Relaxed structures from a DFT study of Bi on Al's site in YAl3N4 (Cm)

They can include metastable forms and reference structures, such as a clean host or a free molecule. Learned potentials proposed many of the starting structures, and made any amorphous part.

A periodic cell (Al26BiN36Y9), relaxed in r2SCAN with forces of up to 0.22 eV/Å left:
72
Lattice="0 -9.8123 0 9.1326 0 5.0285 -8.6343 -4.9061 5.0669" pbc="T T T"
N 0.153 -8.14 1.331
N 0.155 -4.906 1.294
N 0.146 -1.668 1.331
Al 1.903 -8.117 2.005
Al 1.863 -4.904 2.029
Al 1.895 -1.688 2.003
Al -1.435 -8.122 2.304
Al -1.439 -1.683 2.309
Al -1.326 -4.905 2.415
N -1.566 -9.807 3.116
N 4.719 -8.183 3.368
N -1.219 -6.555 3.393
N 4.708 -4.906 3.419
N -1.222 -3.255 3.391
N 4.713 -1.623 3.367
N -4.673 -9.809 3.94
N 1.468 -7.958 3.852
N 1.258 -4.898 3.896
N 1.454 -1.836 3.852
N 7.145 -6.57 3.993
N -4.587 -6.528 3.961
N -4.589 -3.285 3.96
N 7.145 -3.239 3.995
Al 6.306 -8.192 4.428
Al 0.405 -6.494 4.415
Al 0.398 -3.308 4.417
Al 6.3 -1.617 4.425
Al -5.488 -11.475 4.481
Bi 0.349 -9.8 4.537
Al -5.494 -8.148 4.482
Al -5.501 -4.908 4.457
Al 6.298 -4.906 4.479
Y -2.77 -9.81 4.995
Y 3.17 -4.91 4.99
Y -8.605 -14.711 5.079
Y 3.317 -8.157 5.069
Y -2.666 -6.549 5.055
Y -2.669 -3.263 5.054
Y 3.314 -1.655 5.063
N -2.528 -11.411 6.377
N 3.324 -9.815 6.398
N -2.533 -8.213 6.38
N 5.931 -8.138 6.41
N 3.347 -6.5 6.378
N -2.545 -4.907 6.387
N 3.345 -3.315 6.376
N 5.929 -1.674 6.407
N -5.769 -11.423 6.476
N -5.772 -8.196 6.477
N 0.101 -6.555 6.497
N -5.825 -4.905 6.479
N 6.032 -4.904 6.497
N 0.1 -3.256 6.498
N 0.113 -9.811 7.097
Al 5.086 -9.813 7.121
Al 5.045 -6.504 7.113
Al -0.848 -4.906 7.141
Al 5.044 -3.305 7.113
Al -0.884 -11.436 7.24
Al -0.888 -8.185 7.241
Al -4.021 -11.439 7.485
Al -4.025 -8.183 7.49
Al 1.879 -6.534 7.49
Al -4.056 -4.903 7.464
Al 1.879 -3.279 7.49
Al 1.942 -9.815 7.634
N 2.067 -11.509 8.517
N 2.063 -8.119 8.514
N 2.002 -4.906 8.479
N -1.407 -4.905 9.013
Y 0.492 -11.443 10.027
Y 0.493 -8.182 10.028

A periodic cell (Al26BiN36Y9, charge +2), relaxed in HSE06 with forces of up to 0.27 eV/Å left:
72
Lattice="0 -9.8123 0 9.1326 0 5.0285 -8.6343 -4.9061 5.0669" pbc="T T T"
Y 0.012 -6.548 0.007
Y 0.011 -3.269 0.007
Y 0.02 -0.001 0.014
N 0.153 -4.909 1.338
N 0.152 -8.181 1.375
N 0.152 -1.635 1.375
Al 1.904 -8.153 2.008
Al 1.905 -1.659 2.007
Al 1.862 -4.907 2.068
Al -1.395 -8.111 2.382
Al -1.333 -4.908 2.443
Al -1.393 -1.704 2.384
N -1.373 -9.814 3.366
N 4.74 -8.176 3.398
N -1.219 -6.546 3.442
N 4.719 -4.906 3.429
N -1.217 -3.27 3.441
N 4.74 -1.635 3.397
N -4.709 -9.81 3.923
N 1.401 -8.032 3.924
N 1.299 -4.906 3.945
N 1.401 -1.778 3.922
N -4.625 -6.538 3.97
N -4.625 -3.274 3.97
Al 6.341 -8.188 4.431
Al 6.34 -1.624 4.43
Al -5.531 -11.473 4.472
Bi 0.422 -9.813 4.516
Al -5.533 -8.151 4.471
Al 0.376 -6.466 4.48
Al -5.518 -4.906 4.457
Al 6.326 -4.906 4.465
Al 0.377 -3.347 4.48
Y 3.223 -4.908 5.036
Y -2.849 -9.815 5.057
Y 3.331 -8.147 5.058
Y -2.71 -6.537 5.056
Y -2.709 -3.273 5.055
Y 3.33 -1.667 5.055
N 3.331 -9.814 6.349
N -2.544 -11.429 6.377
N -2.547 -8.197 6.376
N 3.362 -6.526 6.391
N -2.544 -4.905 6.387
N 3.362 -3.291 6.391
N -5.794 -11.44 6.507
N -5.795 -8.186 6.506
N 5.994 -8.174 6.477
N 0.104 -6.544 6.497
N -5.812 -4.906 6.514
N 6.037 -4.907 6.501
N 0.105 -3.267 6.496
N 5.997 -1.639 6.477
N 0.113 -9.81 6.687
Al 5.044 -9.812 7.111
Al 5.058 -6.514 7.138
Al -0.852 -4.905 7.141
Al 5.059 -3.299 7.138
Al -0.891 -11.507 7.189
Al -0.894 -8.115 7.189
Al -4.019 -11.443 7.506
Al -4.02 -8.182 7.507
Al 1.88 -6.533 7.492
Al -4.024 -4.906 7.493
Al 1.881 -3.28 7.494
Al 1.987 -9.814 7.593
N 1.993 -11.471 8.495
N 1.991 -8.156 8.494
N 1.987 -4.907 8.486
N -1.418 -11.454 9.028
N -1.418 -8.17 9.028
N -1.396 -4.905 9.011

A periodic cell (Al26BiN36Y9, charge +1, net moment 1 μB), relaxed in HSE06 with forces of up to 0.11 eV/Å left:
72
Lattice="0 -9.8123 0 9.1326 0 5.0285 -8.6343 -4.9061 5.0669" pbc="T T T"
N 0.148 -8.167 1.346
N 0.154 -4.908 1.317
N 0.148 -1.647 1.346
Al 1.901 -8.137 2.005
Al 1.865 -4.905 2.048
Al 1.9 -1.672 2.004
Al -1.415 -8.126 2.344
Al -1.414 -1.69 2.344
Al -1.331 -4.908 2.427
N -1.442 -9.814 3.247
N 4.728 -8.184 3.385
N -1.22 -6.553 3.411
N 4.709 -4.907 3.428
N -1.22 -3.262 3.411
N 4.728 -1.629 3.385
N -4.689 -9.811 3.931
N 1.425 -8.009 3.875
N 1.281 -4.903 3.92
N 1.421 -1.794 3.876
N 7.185 -6.559 3.98
N -4.602 -6.533 3.965
N -4.602 -3.277 3.964
N 7.186 -3.252 3.979
Al 6.324 -8.191 4.428
Al 0.393 -6.487 4.438
Al 0.393 -3.321 4.439
Al 6.324 -1.62 4.428
Al -5.512 -11.476 4.478
Bi 0.368 -9.808 4.539
Al -5.513 -8.148 4.477
Al -5.508 -4.906 4.456
Al 6.312 -4.905 4.472
Y -2.802 -9.813 5.026
Y 3.194 -4.909 5.018
Y 3.315 -8.155 5.054
Y -2.68 -6.544 5.051
Y -8.604 -4.907 5.072
Y -2.681 -3.267 5.05
Y 3.313 -1.66 5.052
N -2.542 -11.422 6.375
N 3.314 -9.815 6.365
N -2.542 -8.203 6.375
N 5.961 -8.163 6.441
N 3.354 -6.518 6.381
N -2.543 -4.906 6.38
N 3.353 -3.298 6.379
N 5.961 -1.649 6.44
N -5.78 -11.433 6.49
N -5.781 -8.191 6.489
N 0.104 -6.552 6.494
N -5.816 -4.905 6.494
N 6.031 -4.906 6.497
N 0.104 -3.258 6.494
N 0.104 -9.812 6.932
Al 5.048 -9.813 7.113
Al 5.051 -6.512 7.124
Al -0.847 -4.905 7.133
Al 5.051 -3.3 7.123
Al -0.894 -11.479 7.215
Al -0.894 -8.145 7.214
Al -4.021 -11.443 7.499
Al -4.021 -8.183 7.499
Al 1.881 -6.537 7.491
Al -4.036 -4.907 7.475
Al 1.881 -3.279 7.491
Al 1.965 -9.815 7.618
N 2.027 -11.49 8.511
N 2.026 -8.139 8.51
N 1.998 -4.908 8.478
N -1.397 -4.905 9.007
Y 0.504 -11.447 10.074
Y 0.504 -8.179 10.075

A periodic cell (Al26BiN36Y9), relaxed in HSE06:
72
Lattice="0 -9.8123 0 9.1326 0 5.0285 -8.6343 -4.9061 5.0669" pbc="T T T"
Y 0.001 -9.811 0.073
N 0.141 -4.907 1.312
N 0.139 -8.164 1.417
N 0.137 -1.649 1.412
Al 1.851 -4.904 2.049
Al 1.902 -8.136 2.074
Al 1.897 -1.67 2.072
Al -1.515 -8.114 2.29
Al -1.515 -1.702 2.288
Al -1.332 -4.907 2.443
N -1.961 -9.814 2.906
N 4.721 -8.176 3.353
N -1.228 -6.567 3.418
N 4.72 -4.907 3.43
N -1.229 -3.247 3.418
N 4.72 -1.637 3.356
N 1.246 -4.9 3.91
N -4.715 -9.812 4.008
N 1.496 -8.012 3.961
N -4.608 -6.526 3.973
N -4.608 -3.286 3.971
N 1.481 -1.779 3.96
Al 6.319 -8.16 4.387
Al 0.403 -6.508 4.447
Al 0.4 -3.296 4.449
Al 6.317 -1.652 4.39
Al -5.515 -11.473 4.499
Bi 0.33 -9.799 4.543
Al -5.515 -8.152 4.499
Al -5.527 -4.906 4.481
Al 6.323 -4.906 4.469
Y -2.766 -9.812 4.966
Y 3.165 -4.913 4.986
Y -8.623 -11.465 5.063
Y -8.623 -8.159 5.063
Y 3.405 -8.166 5.133
Y -2.684 -6.551 5.059
Y -2.686 -3.265 5.058
Y 3.396 -1.652 5.127
N 5.899 -8.04 6.321
N 5.897 -1.776 6.322
N -2.524 -11.404 6.362
N -2.524 -8.222 6.364
N 3.316 -6.478 6.398
N -2.547 -4.908 6.381
N 3.313 -3.343 6.393
N -5.798 -11.436 6.513
N 3.433 -9.819 6.458
N -5.801 -8.186 6.514
N 0.095 -6.548 6.503
N -5.835 -4.905 6.512
N 6.034 -4.907 6.502
N 0.094 -3.265 6.502
N 0.2 -9.815 6.865
Al 5.024 -6.478 7.113
Al -0.853 -4.907 7.144
Al 5.022 -3.336 7.111
Al -0.855 -11.441 7.194
Al 5.255 -9.816 7.176
Al -0.855 -8.185 7.195
Al -4.017 -11.433 7.484
Al -4.018 -8.194 7.484
Al 1.859 -6.527 7.51
Al -4.05 -4.907 7.468
Al 1.858 -3.293 7.51
Al 2.005 -9.817 7.629
N 2.026 -11.505 8.529
N 2.025 -8.129 8.528
N 1.962 -4.91 8.529
N -1.422 -11.448 9.018
N -1.422 -8.176 9.017
N -1.403 -4.906 9.015

A periodic cell (Al26BiN36Y9, charge -1, net moment 1 μB), relaxed in HSE06 with forces of up to 0.21 eV/Å left:
72
Lattice="0 -9.8123 0 9.1326 0 5.0285 -8.6343 -4.9061 5.0669" pbc="T T T"
Y 0.007 -9.812 0.092
N 0.14 -4.907 1.304
N 0.157 -8.133 1.387
N 0.153 -1.68 1.381
Al 1.851 -4.903 2.048
Al 1.91 -8.098 2.066
Al 1.903 -1.705 2.065
Al -1.475 -8.109 2.295
Al -1.476 -1.705 2.293
Al -1.337 -4.906 2.437
N -1.913 -9.813 2.857
N 4.715 -8.175 3.38
N -1.241 -6.557 3.421
N -1.244 -3.254 3.421
N 4.711 -1.636 3.382
N 4.711 -4.907 3.452
N 1.541 -7.847 3.896
N 1.225 -4.895 3.903
N 1.514 -1.928 3.898
N 7.189 -6.552 3.987
N -4.59 -6.518 3.985
N -4.592 -3.294 3.981
N 7.188 -3.259 3.986
N -4.598 -9.811 4.069
Al 6.307 -8.164 4.426
Al 0.397 -6.49 4.424
Al 0.392 -3.308 4.428
Al 6.304 -1.649 4.427
Al -5.455 -11.453 4.521
Al -5.456 -8.171 4.524
Al -5.515 -4.906 4.496
Al 6.309 -4.906 4.494
Bi 0.588 -9.792 4.7
Y -2.591 -9.813 4.959
Y 3.133 -4.916 4.986
Y -2.68 -13.074 5.077
Y 3.358 -11.427 5.14
Y 3.37 -8.205 5.146
Y -2.676 -6.554 5.078
N 5.919 -8.029 6.344
N 5.918 -1.787 6.344
N -2.523 -11.406 6.385
N -2.525 -8.221 6.387
N 3.328 -6.484 6.398
N -2.545 -4.907 6.403
N 3.323 -3.339 6.389
N -5.775 -11.422 6.503
N 3.507 -9.821 6.539
N -5.777 -8.197 6.507
N 0.101 -6.552 6.535
N -5.827 -4.904 6.522
N 6.033 -4.907 6.511
N 0.1 -3.26 6.536
N 0.168 -9.815 7.06
Al 5.034 -6.484 7.119
Al 5.03 -3.33 7.115
Al -0.87 -11.443 7.239
Al 5.308 -9.816 7.208
Al -0.872 -8.183 7.239
Al -0.85 -4.907 7.172
Al -4.021 -11.426 7.495
Al -4.022 -8.2 7.496
Al 1.886 -6.53 7.528
Al -4.053 -4.906 7.494
Al 1.885 -3.289 7.527
Al 2.032 -9.816 7.662
N 1.973 -4.909 8.543
N 2.088 -11.506 8.551
N 2.087 -8.127 8.551
N -1.404 -4.906 9.041
Y 0.519 -11.452 10.06
Y 0.517 -8.173 10.059

A periodic cell (Al26BiN36Y9, charge -2), relaxed in HSE06 with forces of up to 0.16 eV/Å left:
72
Lattice="0 -9.8123 0 9.1326 0 5.0285 -8.6343 -4.9061 5.0669" pbc="T T T"
Y -0.005 -9.812 0.082
N 0.154 -8.109 1.337
N 0.132 -4.908 1.284
N 0.152 -1.706 1.331
Al 1.895 -8.082 2.047
Al 1.844 -4.904 2.037
Al 1.889 -1.725 2.048
Al -1.46 -8.104 2.277
Al -1.461 -1.709 2.276
Al -1.348 -4.905 2.42
N -1.897 -9.812 2.816
N 4.69 -8.182 3.391
N -1.255 -6.551 3.409
N -1.257 -3.258 3.411
N 4.686 -1.628 3.394
N 4.695 -4.906 3.452
N 1.535 -7.806 3.845
N 1.51 -1.976 3.847
N 1.206 -4.898 3.891
N 7.209 -9.813 3.981
N 7.148 -6.564 4.006
N -4.58 -6.514 3.982
N -4.582 -3.298 3.978
N 7.144 -3.249 4.005
N -4.524 -9.812 4.122
Al 6.279 -8.167 4.447
Al 0.388 -6.497 4.387
Al 0.385 -3.304 4.391
Al 6.276 -1.647 4.449
Al -5.424 -11.437 4.523
Al -5.424 -8.188 4.526
Al -5.508 -4.906 4.497
Al 6.286 -4.907 4.504
Bi 0.723 -9.795 4.806
Y -2.473 -9.814 4.955
Y 3.112 -4.914 4.97
Y -2.678 -13.075 5.076
Y -2.674 -6.552 5.077
Y 3.313 -11.405 5.152
Y 3.325 -8.224 5.157
N -2.536 -11.406 6.39
N -2.539 -8.22 6.392
N 5.936 -8.012 6.352
N 3.322 -6.482 6.385
N -2.555 -4.908 6.406
N 3.319 -3.337 6.378
N 5.936 -1.804 6.353
N -5.772 -11.417 6.49
N -5.774 -8.204 6.494
N -5.839 -4.905 6.507
N 6.02 -4.907 6.51
N 3.602 -9.818 6.591
N 0.091 -6.559 6.559
N 0.09 -3.255 6.559
Al 5.03 -6.491 7.109
Al 5.028 -3.322 7.105
N 0.133 -9.814 7.247
Al 5.351 -9.815 7.233
Al -0.86 -4.907 7.183
Al -0.896 -11.434 7.268
Al -0.899 -8.193 7.268
Al -4.036 -11.426 7.498
Al -4.038 -8.197 7.5
Al 1.894 -6.53 7.53
Al -4.073 -4.905 7.492
Al 1.893 -3.285 7.528
Al 2.056 -9.813 7.645
N 2.125 -11.504 8.546
N 2.126 -8.124 8.547
N 1.979 -4.907 8.543
Y 0.511 -11.434 10.005
Y 0.507 -8.195 10.003

A periodic cell (Al26BiN36Y9, charge -3, net moment 1 μB), relaxed in HSE06 with forces of up to 0.16 eV/Å left:
72
Lattice="0 -9.8123 0 9.1326 0 5.0285 -8.6343 -4.9061 5.0669" pbc="T T T"
Y 0.008 -9.812 0.072
N 0.16 -8.1 1.312
N 0.134 -4.907 1.252
N 0.159 -1.715 1.304
Al 1.907 -8.078 2.028
Al 1.839 -4.904 2.021
Al 1.903 -1.73 2.025
Al -1.443 -8.109 2.275
Al -1.444 -1.704 2.272
Al -1.333 -4.905 2.406
N -1.868 -9.812 2.819
N 4.686 -8.195 3.403
N -1.25 -6.549 3.386
N -1.253 -3.26 3.385
N 4.682 -1.617 3.405
N 4.663 -4.906 3.471
N 1.607 -7.758 3.796
N 1.587 -2.026 3.792
N 1.166 -4.898 3.874
N 7.202 -9.813 4.004
N 7.118 -6.569 4.025
N -4.547 -6.514 3.985
N -4.546 -3.297 3.983
N 7.112 -3.242 4.022
N -4.507 -9.813 4.101
Al 0.399 -6.536 4.344
Al 0.396 -3.264 4.346
Al -5.397 -11.436 4.521
Al -5.397 -8.189 4.523
Al 6.265 -8.171 4.468
Al -5.476 -4.906 4.502
Al 6.265 -4.906 4.514
Al 6.262 -1.642 4.468
Y -2.456 -9.813 4.972
Bi 0.595 -9.81 5.014
Y 3.063 -4.912 4.967
Y -2.638 -13.062 5.084
Y 3.277 -11.406 5.145
Y 3.284 -8.22 5.147
Y -2.637 -6.562 5.083
N -2.565 -11.405 6.422
N -2.565 -8.219 6.42
N 5.944 -8.017 6.369
N 3.329 -6.477 6.385
N -2.548 -4.907 6.407
N 3.327 -3.34 6.379
N 5.944 -1.798 6.369
N -5.761 -11.409 6.463
N -5.761 -8.213 6.467
N -5.82 -4.905 6.485
N 6.025 -4.907 6.512
N 0.09 -13.078 6.62
N 3.61 -9.815 6.578
N 0.091 -6.546 6.621
Al 5.039 -6.491 7.107
Al 5.037 -3.322 7.105
Al 5.359 -9.813 7.233
Al -0.859 -4.906 7.209
Al -0.915 -11.437 7.281
Al -0.918 -8.186 7.28
N 0.115 -9.81 7.408
Al -4.061 -11.431 7.516
Al -4.06 -8.193 7.516
Al 1.904 -6.527 7.538
Al -4.069 -4.906 7.493
Al 1.904 -3.287 7.535
Al 2.082 -9.812 7.657
N 2.158 -11.509 8.546
N 2.159 -8.118 8.549
N 2.013 -4.906 8.552
Y 0.507 -11.427 9.967
Y 0.502 -8.202 9.963

A periodic cell (Al26BiN36Y9, charge -4), relaxed in HSE06 with forces of up to 0.16 eV/Å left:
72
Lattice="0 -9.8123 0 9.1326 0 5.0285 -8.6343 -4.9061 5.0669" pbc="T T T"
Y -0.007 -0.042 0.044
N 0.127 -5.022 1.163
N 0.185 -8.106 1.34
N 0.19 -1.829 1.341
Al 2.079 -4.85 1.74
Al 2.109 -1.584 1.876
Al 2.037 -8.083 1.952
Al -1.589 -4.909 2.15
Al -1.639 -1.685 2.111
Al -1.546 -8.157 2.18
N -1.902 -9.841 2.776
N -1.372 -6.505 3.145
Al 0.43 -6.339 3.053
N -1.396 -3.285 3.071
Al 0.427 -3.087 3.086
N 1.203 -4.697 3.425
N 4.648 -1.622 3.379
N 4.596 -8.207 3.464
N 4.483 -4.892 3.475
N 1.713 -7.413 3.624
N 1.668 -1.884 3.596
N -4.407 -6.514 4.026
N -4.359 -3.299 4.032
N -4.434 -9.809 4.075
N 6.908 -6.53 4.169
N 6.917 -3.311 4.167
N 6.995 -9.835 4.297
Al -5.265 -11.454 4.504
Al -5.278 -8.177 4.501
Al 6.134 -1.673 4.538
Al 6.112 -8.166 4.588
Al -5.304 -4.885 4.553
Al 6.051 -4.923 4.57
Y 2.771 -5.027 4.915
Y -2.412 -9.826 4.983
Bi 0.514 -10.405 5.148
Y 3.004 -8.261 5.099
Y -2.44 -6.534 5.076
Y -2.348 -3.224 5.085
Y 3.241 -11.506 5.192
N -5.654 -11.403 6.363
N -2.491 -8.208 6.418
N -5.631 -8.137 6.383
N 5.822 -8.037 6.448
N 3.19 -6.552 6.413
N 3.194 -3.475 6.404
N 5.732 -1.807 6.389
N -2.59 -11.418 6.476
N 3.513 -9.826 6.529
N -2.441 -4.881 6.456
N 5.808 -4.935 6.485
N -5.682 -4.841 6.469
Al 4.912 -6.525 7.117
Al 4.917 -3.369 7.135
Al 5.257 -9.8 7.221
Al -1.004 -11.448 7.47
Al -4.017 -8.181 7.525
Al -0.968 -8.205 7.483
N 0.042 -6.567 7.489
Al -3.995 -4.886 7.537
N 0.029 -13.104 7.615
Al -4.092 -11.454 7.56
Al -0.937 -4.921 7.592
Al 2.081 -9.868 7.706
N 0.089 -9.803 7.716
Al 1.914 -3.337 7.72
Al 1.927 -6.554 7.751
N 2.291 -11.522 8.612
N 2.263 -8.192 8.641
N 2.197 -4.942 8.743
Y 0.455 -11.54 9.792
Y 0.454 -8.284 9.835

A periodic cell (Al26BiN36Y9, charge +2), relaxed in DD-RSH-CAM:
72
Lattice="0 -9.8123 0 9.1326 0 5.0285 -8.6343 -4.9061 5.0669" pbc="T T T"
Y 0.02 -0.001 0.012
N 0.151 -4.908 1.335
N 0.15 -8.181 1.374
N 0.151 -1.635 1.373
Al 1.9 -8.151 2.01
Al 1.9 -1.66 2.009
Al 1.857 -4.907 2.07
Al -1.392 -8.112 2.384
Al -1.33 -4.908 2.442
Al -1.39 -1.705 2.384
N -1.365 -9.816 3.367
N 4.744 -8.179 3.402
N -1.214 -6.546 3.441
N 4.722 -4.907 3.429
N -1.214 -3.271 3.441
N 4.744 -1.635 3.401
N -4.706 -9.81 3.925
N 1.395 -8.042 3.927
N 1.294 -4.905 3.947
N 1.394 -1.767 3.925
N -4.628 -6.535 3.969
N -4.627 -3.274 3.969
Al 6.343 -8.185 4.428
Al 6.344 -1.625 4.427
Al -5.531 -11.473 4.47
Bi 0.406 -9.811 4.521
Al -5.531 -8.15 4.47
Al 0.377 -6.468 4.477
Al -5.521 -4.905 4.457
Al 6.325 -4.906 4.461
Al 0.378 -3.343 4.477
Y 3.222 -4.908 5.032
Y -8.62 -11.455 5.071
Y -2.837 -9.813 5.056
Y -8.621 -8.174 5.072
Y 3.33 -8.146 5.056
Y -2.709 -6.539 5.053
Y -2.708 -3.273 5.053
Y 3.329 -1.67 5.056
N -2.55 -11.431 6.377
N 3.335 -9.815 6.35
N -2.55 -8.194 6.377
N 3.36 -6.525 6.391
N -2.546 -4.906 6.384
N 3.36 -3.291 6.39
N -5.797 -11.44 6.51
N -5.798 -8.185 6.51
N 5.995 -8.172 6.481
N 0.102 -6.544 6.499
N -5.816 -4.906 6.524
N 6.035 -4.906 6.505
N 0.102 -3.266 6.499
N 5.997 -1.64 6.48
N 0.115 -9.811 6.683
Al 5.045 -9.812 7.114
Al 5.054 -6.514 7.137
Al -0.857 -4.905 7.139
Al 5.054 -3.298 7.136
Al -0.897 -11.506 7.184
Al -0.897 -8.116 7.183
Al -4.018 -11.446 7.51
Al -4.017 -8.181 7.51
Al 1.884 -6.534 7.496
Al -4.019 -4.907 7.495
Al 1.884 -3.281 7.496
Al 1.994 -9.814 7.593
N 1.999 -11.469 8.494
N 1.998 -8.158 8.495
N 1.99 -4.907 8.487
N -1.416 -11.453 9.023
N -1.416 -8.17 9.023
N -1.397 -4.905 9.008

A periodic cell (Al26BiN36Y9, charge +1, net moment 1 μB), relaxed in DD-RSH-CAM with forces of up to 0.13 eV/Å left:
72
Lattice="0 -9.8123 0 9.1326 0 5.0285 -8.6343 -4.9061 5.0669" pbc="T T T"
N 0.146 -8.166 1.336
N 0.152 -4.908 1.315
N 0.147 -1.648 1.336
Al 1.895 -8.139 2.001
Al 1.859 -4.905 2.046
Al 1.894 -1.671 2.001
Al -1.409 -8.127 2.341
Al -1.409 -1.689 2.341
Al -1.329 -4.907 2.426
N -1.424 -9.814 3.245
N 4.728 -8.184 3.389
N -1.218 -6.554 3.409
N 4.71 -4.907 3.43
N -1.217 -3.261 3.409
N 4.729 -1.629 3.389
N -4.682 -9.81 3.935
N 1.417 -8.017 3.869
N 1.28 -4.903 3.92
N 1.414 -1.788 3.869
N 7.183 -6.561 3.982
N -4.601 -6.532 3.964
N -4.6 -3.277 3.963
N 7.183 -3.249 3.982
Al 6.321 -8.191 4.428
Al 0.393 -6.488 4.431
Al 0.392 -3.32 4.432
Al 6.322 -1.619 4.428
Al -5.508 -11.476 4.478
Bi 0.365 -9.809 4.534
Al -5.509 -8.147 4.477
Al -5.506 -4.905 4.453
Al 6.31 -4.905 4.47
Y -2.791 -9.814 5.024
Y -2.679 -6.545 5.049
Y 3.193 -4.909 5.019
Y -2.679 -3.267 5.048
Y 3.308 -8.158 5.052
Y -8.605 -4.907 5.066
Y 3.306 -1.657 5.05
N -2.544 -11.423 6.374
N 3.313 -9.815 6.367
N -2.545 -8.202 6.375
N 5.962 -8.164 6.446
N 3.354 -6.521 6.377
N -2.545 -4.906 6.377
N 3.353 -3.295 6.376
N 5.961 -1.648 6.445
N -5.783 -11.434 6.494
N -5.785 -8.19 6.493
N 0.103 -6.553 6.499
N -5.815 -4.905 6.496
N 6.028 -4.906 6.499
N 0.103 -3.257 6.499
N 0.099 -9.812 6.969
Al 5.045 -9.813 7.114
Al 5.048 -6.513 7.123
Al -0.852 -4.905 7.132
Al 5.048 -3.299 7.122
Al -0.902 -11.482 7.22
Al -0.902 -8.142 7.219
Al -4.019 -11.444 7.501
Al -4.019 -8.182 7.501
Al 1.888 -6.538 7.493
Al -4.031 -4.907 7.477
Al 1.889 -3.278 7.493
Al 1.973 -9.815 7.625
N 2.035 -11.489 8.514
N 2.034 -8.14 8.513
N 2.004 -4.908 8.478
N -1.4 -4.905 9.005
Y 0.505 -11.445 10.07
Y 0.505 -8.181 10.071

A periodic cell (Al26BiN36Y9), relaxed in DD-RSH-CAM with forces of up to 0.12 eV/Å left:
72
Lattice="0 -9.8123 0 9.1326 0 5.0285 -8.6343 -4.9061 5.0669" pbc="T T T"
Y 0.001 -9.812 0.067
N 0.14 -4.907 1.313
N 0.137 -8.165 1.412
N 0.135 -1.648 1.408
Al 1.847 -4.904 2.05
Al 1.897 -8.137 2.072
Al 1.892 -1.67 2.071
Al -1.515 -8.118 2.288
Al -1.514 -1.698 2.287
Al -1.33 -4.907 2.443
N -1.972 -9.813 2.899
N 4.725 -8.176 3.355
N -1.226 -6.568 3.418
N 4.722 -4.907 3.432
N -1.227 -3.246 3.418
N 4.724 -1.637 3.357
N 1.246 -4.9 3.912
N -4.714 -9.812 4.01
N 1.494 -8.015 3.961
N -4.607 -6.526 3.972
N -4.608 -3.285 3.97
N 1.48 -1.777 3.961
Al 6.318 -8.159 4.387
Al 0.402 -6.508 4.444
Al 0.399 -3.296 4.444
Al 6.316 -1.654 4.389
Al -5.515 -11.473 4.497
Al -5.515 -8.153 4.497
Al -5.526 -4.906 4.479
Al 6.323 -4.906 4.466
Bi 0.335 -9.8 4.554
Y -2.765 -9.812 4.965
Y 3.165 -4.913 4.987
Y -8.623 -11.463 5.062
Y -8.623 -8.162 5.063
Y 3.406 -8.165 5.133
Y -2.684 -6.552 5.057
Y -2.686 -3.264 5.057
Y 3.397 -1.653 5.127
N 5.899 -8.036 6.321
N 5.897 -1.779 6.322
N -2.526 -11.404 6.361
N -2.526 -8.222 6.363
N 3.316 -6.478 6.397
N -2.548 -4.908 6.378
N 3.313 -3.342 6.392
N -5.8 -11.437 6.517
N 3.433 -9.819 6.456
N -5.803 -8.185 6.517
N 0.094 -6.548 6.508
N -5.836 -4.905 6.516
N 6.032 -4.907 6.505
N 0.092 -3.265 6.508
N 0.203 -9.815 6.87
Al 5.021 -6.477 7.111
Al -0.858 -4.906 7.144
Al 5.02 -3.337 7.109
Al -0.86 -11.441 7.195
Al 5.257 -9.816 7.176
Al -0.86 -8.185 7.197
Al -4.014 -11.433 7.486
Al -4.015 -8.193 7.486
Al 1.865 -6.527 7.512
Al -4.044 -4.907 7.47
Al 1.865 -3.292 7.512
Al 2.01 -9.817 7.63
N 2.029 -11.504 8.531
N 2.029 -8.129 8.53
N 1.968 -4.909 8.529
N -1.422 -11.448 9.017
N -1.422 -8.176 9.017
N -1.404 -4.906 9.015

A periodic cell (Al26BiN36Y9, charge -1, net moment 1 μB), relaxed in DD-RSH-CAM with forces of up to 0.23 eV/Å left:
72
Lattice="0 -9.8123 0 9.1326 0 5.0285 -8.6343 -4.9061 5.0669" pbc="T T T"
Y 0.007 -9.811 0.083
N 0.141 -4.907 1.307
N 0.152 -8.139 1.386
N 0.15 -1.674 1.38
Al 1.905 -8.098 2.067
Al 1.85 -4.903 2.05
Al 1.9 -1.706 2.066
Al -1.481 -8.116 2.291
Al -1.481 -1.699 2.29
Al -1.337 -4.906 2.435
N -1.936 -9.813 2.853
N 4.719 -8.178 3.382
N -1.24 -6.558 3.417
N -1.242 -3.254 3.418
N 4.717 -1.634 3.385
N 4.714 -4.906 3.452
N 1.537 -7.853 3.899
N 1.226 -4.896 3.904
N 1.515 -1.927 3.901
N -4.588 -6.519 3.984
N 7.193 -6.55 3.981
N -4.588 -3.292 3.981
N 7.192 -3.262 3.98
N -4.608 -9.812 4.076
Al 6.307 -8.158 4.425
Al 0.395 -6.49 4.414
Al 0.392 -3.309 4.418
Al 6.306 -1.655 4.426
Al -5.46 -11.454 4.521
Al -5.46 -8.17 4.522
Al -5.509 -4.906 4.497
Al 6.311 -4.906 4.491
Bi 0.599 -9.796 4.708
Y -2.6 -9.813 4.962
Y 3.137 -4.914 4.985
Y -2.675 -13.077 5.074
Y 3.361 -11.437 5.144
Y 3.371 -8.193 5.148
Y -2.672 -6.551 5.075
N 5.919 -8.022 6.339
N 5.919 -1.793 6.34
N -2.526 -11.407 6.384
N -2.527 -8.219 6.386
N 3.324 -6.482 6.4
N -2.544 -4.908 6.401
N 3.322 -3.34 6.393
N -5.777 -11.423 6.507
N 3.513 -9.819 6.537
N -5.78 -8.197 6.51
N 0.1 -6.551 6.543
N -5.83 -4.904 6.527
N 6.031 -4.907 6.511
N 0.099 -3.261 6.544
N 0.177 -9.815 7.051
Al 5.031 -6.483 7.114
Al 5.029 -3.331 7.111
Al -0.873 -11.441 7.236
Al 5.311 -9.815 7.213
Al -0.874 -8.185 7.236
Al -0.853 -4.906 7.172
Al -4.017 -11.428 7.5
Al -4.019 -8.197 7.501
Al 1.89 -6.53 7.534
Al -4.048 -4.907 7.492
Al 1.89 -3.289 7.532
Al 2.041 -9.816 7.66
N 1.984 -4.908 8.546
N 2.086 -11.503 8.554
N 2.085 -8.129 8.554
N -1.408 -4.906 9.04
Y 0.518 -11.45 10.063
Y 0.516 -8.174 10.063
